First-principles data

| Compound | Method | Remark | Result |
|---|---|---|---|
| amorphous Si51Al31Zr18 oxynitride with 38% N | r2SCAN | a learned potential made the glass | static k value 9.50 |
| amorphous Al39Hf33Zr28 oxynitride with 5% N | r2SCAN with HSE06's shift | a learned potential made the glass | theoretical band gap energy by the Tauc method 4.73 eV; refractive index n at λ = 633 nm 2.031 |
| amorphous Zr60La40 oxide | r2SCAN with HSE06's shift | a learned potential made the glass | theoretical band gap energy by the Tauc method 5.21 eV; refractive index n at λ = 633 nm 2.115 |
| non-crystalline Si0.71Sr0.19La0.1O1.76 | r2SCAN | a learned potential made the glass | static k value 7.96 |
| amorphous Si25Ag21Se54 | r2SCAN with HSE06's shift | a learned potential made the glass | refractive index n at λ = 1550 nm 2.566 |
| non-crystalline aluminum lutetium zirconium oxynitride (Al0.51Lu0.41Zr0.08O0.802N0.492) | r2SCAN | a learned potential made the glass | static k value 13.7 |
| non-crystalline Se0.45Ge0.34As0.21 | r2SCAN with HSE06's shift | a learned potential made the glass; this method failed a lab check: Tauc gap, between like materials | theoretical band gap energy by the Tauc method 1.21 eV |
| amorphous Zn50Ge26In13Sn11 oxide | r2SCAN+rVV10 | a learned potential made the glass | density ρ 5.619 g/cm3; modulus of elasticity 96.5 GPa; average coordination number of the cations 4.73; average bond distance 1.983 Å; formation energy -1.69 eV atom⁻¹ |
| non-crystalline Se0.7As0.23Te0.07 | r2SCAN with HSE06's shift | a learned potential made the glass; this method failed a lab check: Tauc gap, between like materials | theoretical band gap energy by the Tauc method 1.24 eV |
| non-crystalline Nb0.78Si0.22O2.39 | r2SCAN with HSE06's shift | a learned potential made the glass | theoretical band gap energy by the Tauc method 4.28 eV; refractive index n at λ = 633 nm 1.989 |
| non-crystalline silicon-carbon-hydrogen (38 at.% Si, 56 at.% C and 6 at.% H, 2.234 g/cm3) | r2SCAN+rVV10 | a learned potential made the glass | modulus of elasticity 177 GPa; average bond distance 1.844 Å; formation energy 0.372 eV atom⁻¹; hydrostatic pressure -4.9 GPa |
| non-crystalline Al0.51B0.28Si0.21O1.6 | r2SCAN+rVV10 | a learned potential made the glass | density ρ 2.548 g/cm3; modulus of elasticity 89.5 GPa; average coordination number of the cations 3.97; average bond distance 1.668 Å; formation energy -2.94 eV atom⁻¹ |
| non-crystalline Si0.41Y0.24Al0.18La0.17O1.71 | r2SCAN | a learned potential made the glass | static k value 11.3 |
| non-crystalline Ti0.34Nb0.29Ba0.21Zr0.16O1.94 | r2SCAN with HSE06's shift | a learned potential made the glass | theoretical band gap energy by the Tauc method 4.34 eV; refractive index n at λ = 633 nm 2.138 |
| non-crystalline ZnGaInOx (Zn:Ga:In = 62:22:16) | r2SCAN | a learned potential made the glass | static k value 13.9 |
| non-crystalline Al0.5La0.4Si0.1O1.55 | a learned potential | - | density ρ 4.413 g/cm3; atomic number density 70.12 atoms/nm³; average coordination number of the cations 5.295 |
| non-crystalline silicon strontium oxynitride (Si0.62Sr0.38O1.478N0.094) | r2SCAN+rVV10 | a learned potential made the glass | density ρ 3.350 g/cm3; modulus of elasticity 68.0 GPa; average coordination number of the cations 5.08; average bond distance 2.133 Å; formation energy -3.03 eV atom⁻¹ |
| non-crystalline As-Se-Ge (30 at.% Se and 20 at.% Ge, balance As) | r2SCAN | a learned potential made the glass | static k value 13.7 |
| non-crystalline Sn0.5In0.34Al0.08Si0.08O1.79 | r2SCAN | a learned potential made the glass | static k value 13.8 |
| non-crystalline Se0.44Ge0.36Sb0.15S0.05 | r2SCAN | a learned potential made the glass | static k value 21.3 |
| non-crystalline In0.52Al0.24Sn0.24O1.62 | r2SCAN+rVV10 | a learned potential made the glass | density ρ 6.086 g/cm3; modulus of elasticity 118 GPa; average coordination number of the cations 5.40; average bond distance 2.062 Å; formation energy -2.10 eV atom⁻¹ |
| non-crystalline Ge0.32Se0.28Te0.21S0.19 | r2SCAN | a learned potential made the glass | static k value 11.1 |
| non-crystalline Si0.76Ge0.17Zn0.07O1.93 | r2SCAN | a learned potential made the glass | static k value 4.74 |
| amorphous Si56Mg44 oxide | r2SCAN+rVV10 | a learned potential made the glass | density ρ 2.722 g/cm3; modulus of elasticity 93.2 GPa; average coordination number of the cations 4.34; average bond distance 1.820 Å; formation energy -2.98 eV atom⁻¹ |
| non-crystalline InSnZnOx (In:Sn:Zn = 37:32:31) | r2SCAN | a learned potential made the glass | static k value 15.2 |
| non-crystalline silicon aluminum yttrium oxynitride (Si0.66Al0.17Y0.17O1.286N0.363) | r2SCAN | a learned potential made the glass | static k value 7.56 |
| non-crystalline ZnSnInOx (Zn:Sn:In = 38:34:28) | r2SCAN+rVV10 | a learned potential made the glass | density ρ 6.379 g/cm3; modulus of elasticity 110 GPa; average coordination number of the cations 5.23; average bond distance 2.074 Å; formation energy -1.71 eV atom⁻¹ |
| amorphous As29Ge22Se49 | r2SCAN with HSE06's shift | a learned potential made the glass; this method failed a lab check: Tauc gap, between like materials | theoretical band gap energy by the Tauc method 1.30 eV |
| non-crystalline Te0.549As0.27Se0.121Ge0.06 | r2SCAN+D3 | a learned potential made the glass | formation energy 0.0700 eV atom⁻¹ |
| non-crystalline Sn0.65In0.21Hf0.14O1.9 | r2SCAN | a learned potential made the glass | static k value 16.2 |
| amorphous Hf46Zr29Ba25 oxide | r2SCAN+rVV10 | a learned potential made the glass | density ρ 6.894 g/cm3; modulus of elasticity 91.0 GPa; average coordination number of the cations 6.40; average bond distance 2.302 Å; formation energy -3.61 eV atom⁻¹ |
| non-crystalline carbon-hydrogen (76 at.% C and 24 at.% H, 2.088 g/cm3) | r2SCAN+rVV10 | a learned potential made the glass | modulus of elasticity 207 GPa; mean coordination number ⟨r⟩ 3.22; average bond distance 1.456 Å; formation energy 0.344 eV atom⁻¹; hydrostatic pressure 3.8 GPa |